First-principles data

LAK gives Li2ZnSiTe4 [I-42m] a theoretical Eg of 1.5 eV.
r2SCAN meta-GGA gives rock-salt AlN (ε_[111] = +0.8%, uniaxial) a lattice constant a of 4.043 Å, a mass density of 4.119 g/cm³, a ⟨dNN⟩ of 2.022 Å, a distance from aluminum to the closest atom in its first coordination shell of 2.022 Å, a largest Al–ligand distance in the first coordination shell of 2.022 Å and a mean ε_trans of -0.049 %. In experiments on unstrained AlN (2H, P63mc), the density is 3.26 g/cm³. In experiments on unstrained AlN (rock salt (B1), Fm-3m), a = 4.043 Å.
r2SCAN+D3(BJ) predicts that hexagonal Sb2Te [P-3m1] (biaxially strained by +1% in the (0001) plane) has a min. optical phonon freq. at Γ (imag. as negative) of 24.60 cm-1.
GW (G0W0 from HSE06) gives Sc6GaN7 [R-3] a theoretical Eg of 1.6 eV.
GW (G0W0 from HSE06) gives CaGeO3 perovskite [Pnma] (biaxially strained by -1.5% in the (100) plane) a theoretical Eg of 5.3 eV.
r2SCAN+rVV10 gives InAl3P3Sb [Pmm2] (biaxially strained by +3% in the (001) plane) a theoretical minimum direct energy gap of 1.238 eV.
DFT-LDA gives Cs2TlInI4 [P2/m] a B0 of 18 GPa.
HSE06 hybrid DFT predicts that GeC [R-3m] (-1.5% biaxial strain in the (0001) plane) has a theoretical minimum direct energy gap of 3.058 eV.